Simulation summary

We ran DFT-LDA on As-site vanadium (3-fold site) in arsenic(III) selenide [#12] (1 out of 12) and found that its cell spin magnetic moment is 2 Bohr magnetons and its largest on-site spin moment is 1.724 Bohr magnetons. We ran HSE on W substituting for Mo in VMo2S4 [P-1] (1 in 8) and found that its cell spin magnetic moment is 0.000 Bohr magnetons.